Computed values

cubic RhOCl (F4̄3m) by DFT (r2SCAN) -> net spin moment 0.00 μ_B/atom
orthorhombic HgTeO₂F₂ (Cmcm) by DFT (r2SCAN) -> average volume per atom 16.4 Å³/atom
hexagonal Zn₆FeGaO₉ (P6₃/mmc) by r2SCAN+U -> average volume per atom 11.4 Å³/atom
Bi2Mn4O9 (C2/c) by hybrid DFT (HSE06) -> computed energy gap 1.79 eV
triclinic MnSi₂Bi (P1) by r2SCAN+rVV10 -> net spin moment 0.01 μ_B/atom
monoclinic TlIn₃S₅ (P2₁/m) by DFT (r2SCAN) -> modulus of elasticity in shear 19 GPa, Young's modulus 48 GPa
MgTi2Se3 (P63/mmc), (10-11) surface by DFT (r2SCAN) (remark: perhaps lowered by a distortion) -> γ_surf 0.70 J m⁻²
triclinic CaNiMoO₆ (P1̄) by r2SCAN+U -> computed energy gap 1.55 eV
ZrV2O6 (Pca21) by r2SCAN+U (remark: the magnetic order is undecided) -> net spin moment 0.22 μ_B/atom
orthorhombic NaTlBr₄ (P2₁2₁2₁), (021) surface plane by r2SCAN+rVV10 -> γ_surf 0.19 J m⁻²
rhombohedral CrF₃ (R3̄c) by PBE0 -> average volume per atom 12.4 Å³/atom
tetragonal FeCrN₂ (I4̄2d) by DFT (r2SCAN) -> calculated density 5.21 g/cm3, energy above the convex hull of competing phases 71 meV per atom, cohesive energy (E_coh) 4.87 eV per atom, density of states at the Fermi energy 0.28 per eV per atom
MnGeO3 (R3c) by hybrid DFT (HSE06) -> computed smallest direct band-gap energy Eg,dir 2.62 eV, bandgap calculated with spin–orbit coupling (SOC) 2.61 eV
orthorhombic WBi (Pnma) by r2SCAN+rVV10 -> E_f 0.88 eV per atom
monoclinic ZrMoO₅ (P2₁/c) by DFT (r2SCAN) -> net spin moment 0.00 μ_B/atom
monoclinic SnMo₂Se₅ (P2₁) by r2SCAN+rVV10 -> calculated density 6.46 g/cm3, energy above the convex hull of competing phases 20 meV per atom, cohesive energy (E_coh) 4.29 eV per atom
triclinic Ta₂NbO₈ (P1) by DFT (r2SCAN) -> average volume per atom 13.3 Å³/atom
ScNi2B (P6222) by DFT (r2SCAN) -> average volume per atom 12.0 Å³/atom
triclinic Bi₃O₄ (P1̄) by r2SCAN+rVV10 -> calculated density 9.46 g/cm3, energy above the convex hull of competing phases 29 meV per atom, cohesive energy (E_coh) 3.97 eV per atom, density of states at the Fermi energy 0.00 per eV per atom
K2TeSe3 (P21/c) by hybrid DFT (HSE06) -> computed smallest direct band-gap energy Eg,dir 2.43 eV
trigonal AlCr₂TiN₄ (P3m1) by DFT (r2SCAN) -> average volume per atom 9.5 Å³/atom
triclinic Au₂O₃Se₃S (P1) by r2SCAN+rVV10 -> E_f -0.57 eV per atom
CuCo2Se3 (P3m1) by r2SCAN+rVV10 (remark: the magnetic order is undecided) -> net spin moment 0.07 μ_B/atom
orthorhombic La₃Co₄Ni₁₁ (Cmmm) by DFT (r2SCAN) -> calculated density 8.41 g/cm3, energy above the convex hull of competing phases 41 meV per atom, cohesive energy (E_coh) 4.71 eV per atom, density of states at the Fermi energy 0.73 per eV per atom